{"formula": "low quartz (silicon(IV) oxide)", "xc": "r²SCAN", "remark": "doubtful: it includes the strain energy of another functional's geometry", "energy relative to the P41212 phase [meV/atom]": -8.71}